C22H19NOSe (P1), at 3 GPa
functional: r2SCAN+D3(BJ)
calculated smallest direct gap: 2.221 eV

As₂Ca₂SeSr₂ (No. 139), at a pressure of 1 GPa
functional: PBEsol0
calculated smallest direct gap: 1.622 eV

anti-K2NiF4-type As₂Ca₄O, under biaxial strain of +0.75% in the (100) plane
functional: vdW-DF-cx
calculated smallest direct gap: 1.477 eV

O₈ScSe₂Tl (No. 164)
functional: HSE06
calculated smallest direct gap: 5.930 eV

Cu₂HgS₃SnTe (No. 8), sheared by +3.6% between the [001] and [010] axes
functional: HSE06
remark: doubtful
calculated smallest direct gap: 0.513 eV

AlCuMg₂S₄ (No. 121), fixed Mg₂CuAlSe₄ cell
functional: mTASK
calculated smallest direct gap: 3.139 eV

CaO₆Pb₂Ti (No. 99), (001)-plane biaxial strain: +1.5%, cell clamped out of plane
functional: GW (G₀W₀@PBE)
calculated smallest direct gap: 2.197 eV

He (No. 229)
functional: evGW0@r2SCAN
calculated smallest direct gap: 28.93 eV

Si₅Sn (No. 21), fixed GeSi₅ cell
functional: r2SCAN
calculated smallest direct gap: 0.518 eV

PbSe (No. 217)
functional: GW (G₀W₀@HSE06)
calculated smallest direct gap: 3.471 eV
median energy of the optical transitions: 6.028 eV
expt.: PbSe (rocksalt, Fm-3m): smallest direct gap = 0.29 eV (300 K)

ordered In₀.₆Al₀.₄Sb₀.₈As₀.₂ (No. 44)
functional: B3PW91
calculated smallest direct gap: 1.091 eV

AlAs₃Ga₂ (No. 119), under biaxial strain of -1.2% in the (001) plane
functional: GW (G₀W₀@PBE)
calculated smallest direct gap: 1.846 eV

LuN₃W (No. 12)
functional: LC-ωPBE
calculated smallest direct gap: 6.932 eV

Rb3RhClF5 (Cm)
functional: HSE06
calculated smallest direct gap: 4.308 eV

CaHfN₂O₈ (No. 147), fixed SrHfN₂O₈ cell
functional: HSE06
calculated smallest direct gap: 5.811 eV

C₂N₂O₆Se₂ (No. 15)
functional: HSE06+D3
calculated smallest direct gap: 5.113 eV

F₆Ge₄O (No. 146)
functional: rev-vdW-DF2
calculated smallest direct gap: 4.101 eV

LiClF (I4/mmm)
functional: HSEsol
calculated smallest direct gap: 3.026 eV

C6Cl6 (P21/c)
functional: r2SCAN+D4
calculated smallest direct gap: 3.670 eV

Be₄HgSeTe₄ (No. 8), at a pressure of 4.5 GPa
functional: HSE06
calculated smallest direct gap: 1.520 eV

C10H4Cl5NO2S (P-1), -3% uniaxial strain along [001]
functional: HSE06+D3(BJ)
calculated smallest direct gap: 3.328 eV
energy relative to the unstrained cell: 0.333 meV/atom
uniaxial stress, positive in tension: -0.231 GPa

LaNa₃S₃ (No. 148)
functional: HSE06
calculated smallest direct gap: 4.122 eV
median energy of the optical transitions: 6.856 eV

KCl3 (R-3m)
functional: vdW-DF-cx
calculated smallest direct gap: 2.585 eV

ordered Sr₀.₇₅Ca₀.₂₅O₃ (No. 5), sheared by +3.6% between the [010] and [001] axes
functional: vdW-DF2
calculated smallest direct gap: 2.388 eV